{"formula": "δ-ZrH2", "sg": "Fm-3m", "case": "(111) surface", "xc": "r2SCAN", "electron work function [eV]": 3.73}
{"formula": "In4ON3", "sg": "I-42m, tetragonal", "xc": "r2SCAN+rVV10", "shear modulus G [GPa]": 43, "Young's modulus E [GPa]": 116}
{"formula": "GaAlGeSiAs2", "sg": "P3m1, trigonal", "xc": "r2SCAN", "cell volume per atom [A^3/atom]": 22.3}
{"formula": "Mn2Al2HfON4", "sg": "R-3m, rhombohedral", "xc": "r2SCAN", "highest magnetic moment on any atom [μ_B]": 4.15, "Js [T]": 0.00, "magnetic energy difference ΔE = E_other − EFM (lowest-energy other order) [meV per magnetic atom]": -87}
{"formula": "La3BeTiTe3S4", "sg": "P63, hexagonal", "xc": "r2SCAN", "highest magnetic moment on any atom [μ_B]": 0.62, "Js [T]": 0.00}
{"formula": "LaInBi2", "sg": "P21/m", "case": "spin-orbit: if heavy", "xc": "Ziman's formula (on r2SCAN's electron-phonon coupling, with PBEsol's spin-orbit correction)", "temperature coefficient of the phonon-limited resistivity at 300 K (r2SCAN, with any spin-orbit correction) [% per K]": 0.340}
{"formula": "Ti2O3 (titanium(III) oxide)", "sg": "P-1, triclinic", "xc": "r2SCAN+U", "volumetric mass density [g/cm³]": 4.41, "measured": "Ti2O3 (corundum, R-3c): density = 4.574 g/cm³ (298 K, X-ray diffraction)"}
{"formula": "FeCoNi2", "sg": "P4/mmm, tetragonal", "xc": "r2SCAN", "compression modulus [GPa]": 210}
{"formula": "LiTiO2", "sg": "P-4m2, tetragonal", "xc": "r2SCAN, harmonic", "maximum phonon frequency (r2SCAN) [cm⁻¹]": 672, "lowest wavenumber of the cell-doubling phonons calculated with r2SCAN (negative if imaginary) [cm⁻¹]": 97, "r2SCAN first phonon gap ω_top/ω_bottom (no gap = 1)": 1, "volumetric heat capacity at 298 K in the harmonic approximation (r2SCAN) [MJ/(m³·K)]": 3.53}
{"formula": "HfTa2C2", "sg": "Immm, orthorhombic", "xc": "r2SCAN", "volumetric mass density [g/cm³]": 13.70, "ΔE vs. competing phases [meV/atom]": 86, "crystal binding energy relative to isolated atoms [eV/atom]": 8.27, "total density of states (TDOS) at EF [per eV per atom]": 0.28}
{"formula": "La2HfO2N2", "sg": "Pbam", "xc": "HSE06", "computed E_gap [eV]": 1.63}
{"formula": "Nb6AlSn", "sg": "Pm-3, cubic", "xc": "r2SCAN", "cell volume per atom [A^3/atom]": 18.0}